r2SCAN+rVV10, corrected for spin-orbit coupling gives monoclinic Pr<sub>2</sub>Te<sub>4</sub>O<sub>11</sub> (C2/c) a formation energy of -1.99 eV per atom.